Calculated properties

| Crystal | Symmetry | System | Functional | Remark | Result |
|---|---|---|---|---|---|
| ordered Sr0.5Ca2.5Zn2(110) slab | P4/mmm, No. 123 | 5.2-Å-thick slab | PBEsol | doubtful | near-Fermi-level density of states (DOS, window half-width ≈ 0.2 eV) 0.847 states/eV per atom |
| Nb1 Ni1 Si2 | P4/nmm, No. 129 | - | PBEsol | - | polycrystalline transverse sound velocity 4.256 km/s; Debye temperature from elastic constants 589.8 K |
| Bi1 Ge1 Sb1 Te4 | Pm, No. 6 | - | r²SCAN+rVV10 | - | formation energy per atom -0.1 eV atom⁻¹ |
| La2Ni2AsP | P-6m2 | (11-20) surface, 4.1 Å film | GAM | - | CBM depth below vacuum 3.0 eV |
| FeAl | Pm-3m | Hg substituting for Al, 6.25% Hg | r2SCAN | doubtful: the cells may be in different spin or electronic states, so their differences needn't come from the stated change | near-Fermi-level density of states (DOS, window half-width ≈ 0.4 eV) 0.889 states/eV per atom; degree of spin polarisation around E_F -61.72 % |
| Mo1 Rh5 V4 | P4/mmm, No. 123 | niobium dopant on a vanadium site (Nb_{V}) (site 2 of 2), doped with 25% niobium | MGGAC | - | near-Fermi-level density of states (DOS, window half-width ≈ 0.4 eV) 0.939 states/eV per atom |
| C1 La3 Sb1 | Pm-3m, No. 221 | yttrium dopant on a lanthanum site (YLa), 1 of 24 replaced | PBEsol | - | near-Fermi-level density of states (DOS, window half-width ≈ 0.4 eV) 0.711 states/eV per atom |
| Nb1 Ru4 Y3 | P4/mmm, No. 123 | neutral yttrium vacancy defect (VY) (14-fold site), 32 atoms per supercell, pure elements as reference | r2SCAN | - | E_f 4.5 eV |
| NbMo3Se6Te2 | P1 | - | rVV10 | doubtful: it relaxed to a cell whose proportions differ from the given one's by over 8% | near-Fermi-level density of states (DOS, window half-width ≈ 0.4 eV) 0.350 states/eV per atom |
| IrW3O8 | Immm | - | r2SCAN | - | density 10.73 g/cm3; nearest-neighbor distance averaged over all atoms 1.982 angstrom; unit cell dimension a 5.647 angstrom; lattice constant b 6.881 angstrom; cell parameter along the c axis 6.942 angstrom; mean nearest-neighbour (NN) distance of iridium for a coordination number of 6 2.052 angstrom |
| Fe1 Ga1 Ir1(10-10) slab | P-62m, No. 189 | 10.3-Å-thick slab | r2SCAN | - | E_surf 2.0 J m⁻² |
| Cu7 Pt5 | P3m1, No. 156 | - | PBEsol+SOC | - | near-Fermi-level density of states (DOS, window half-width ≈ 0.4 eV) 0.527 states/eV per atom |